Computed values

According to HSE06 hybrid DFT, the (110) surface of WO3 in Pbcn (ending in WO0.5 (out of WO) over 0.5 O (out of WO) and 2 O, from the bulk band edges) has an ionization potential (IP) of 9.37 eV.

At the HSE06 hybrid DFT level, the (001) surface of Ho2Zn(SO4)2(TeO3)2 in P-1 (ending in half a plane of Zn over O, from the bulk band edges) (remark: 4f levels left out) shows an ionization potential (IP) of 7.37 eV.

According to HSE06 hybrid DFT, the (11-20) face of hexagonal ordered Ba0.5Sr0.5As in P-62m, no. 189 (terminated by a half layer of Sr, with 2 Sr beneath, from the bulk band edges) has an ionization potential (IP) of 2.80 eV.

According to HSE06 hybrid DFT, the (100) face of orthorhombic BeS2Zn in Pna21, no. 33 (BeS2Zn-terminated, with BeS2Zn beneath, from the bulk band edges) has an ionization potential (IP) of 6.88 eV.